Computed values

| formula | space group | system | expt. | theory | magnetic moment [μB per atom] |
|---|---|---|---|---|---|
| CoFe3 intermetallic | No. 123 | +1.5% biaxial strain in the (001) plane, other dimensions held | unstrained CoFe3 (phase not stated): saturation moment per atom 2.5 μB (approximate peak value of Fe-Co alloys near this composition) | DFT (PBE) | 2.30 |